Within DFT (PBEsol), In₂Al₂N₃As (Pm, no. 6) is found to have a density of states within about 0.2 eV of the Fermi level of 0.121 states/eV per atom.
Sn5C4Ge (Cm) was studied in hybrid DFT (HSE06), where its computed band gap equals 0.00 eV.
Within DFT (r2SCAN), LaY₂Cu₃O₆ (C2/m, no. 12) is found to have a density of 5.155 g/cm³, a mean distance to the nearest neighbour of 1.937 Å, a lattice constant a of 6.296 Å, a lattice constant b of 10.91 Å, a lattice constant c of 6.035 Å and a β of the conventional cell of 110.3 °.
Ti₅Au (Cmmm, no. 65) was studied in DFT (r2SCAN), where its volume equals 17.0 Å³/atom.
Within MACE-MPA-0 (machine-learned potential), CuAl3As2Se2 (P-4m2) is found to have a formation energy of -0.54 eV/atom.
4H-Ag (P63/mmc) (-2% biaxial strain in the (0001) plane) was studied in optB88-vdW (remark: doubtful), where its energy relative to the unstrained cell equals 9.998 meV/atom.
Within PET-OMat-S (machine-learned potential), YIrCoSi2 (I-4m2) is found to have a volume of 15.7 Å³/atom.
LaRuIrGa₂ (I4̄m2, no. 119) was studied in PET-OMat-S (machine-learned potential), where its formation energy equals -0.59 eV/atom.
Within DFT (PBEsol), rhombohedral perovskite LaCuO₃ (remark: without LO-TO splitting) is found to have a highest zone-center phonon of 591 cm-1.
Within r2SCAN+SOC, TlAsTe₂ (R3m, no. 160) (remark: doubtful: the gap is so narrow that the bands may be inverted) is found to have an electron effective mass of 0.18 m_e.
Li₂TiSe₃ (Imm2, no. 44) was studied in DFT (r2SCAN), where its computed band gap equals 1.83 eV.
Within HSE03, InZnAs₂ (P2/m, no. 10) is found to have a density of states within about 0.2 eV of the Fermi level of 0.332 states/eV per atom and a mean Fermi velocity of 8.497 10⁵ m/s.